Calculated properties

We ran ωB97X-D3(BJ) on gaseous GeCpCl3 (name: trichloro(cyclopentadienyl)germane) and found that its smallest Cl-Ge-Cp angle is 89 degrees and its largest Cl-Ge-Cp angle is 121 degrees.